Within r²SCAN, a Hf<sub>2</sub>Mn<sub>3</sub>Ir(10-10) slab (P6<sub>3</sub>/mmc) is found to have an E<sub>surf</sub> of 1.98 J/m^2.
Within r2SCAN+U, an Y<sub>16</sub>CrMo<sub>15</sub>O<sub>48</sub>(1-10) slab (P-1) (remark: may be polar) is found to have an E<sub>surf</sub> of 1.64 J/m^2.
a BeCdSn<sub>2</sub>As<sub>4</sub>(102) slab (I-42m) was studied in r2SCAN+rVV10, where its E<sub>surf</sub> equals 0.80 J/m^2.
Within r2SCAN+rVV10, the (013) surface of Y2ThN (Immm) is found to have an E<sub>surf</sub> of 1.23 J/m^2.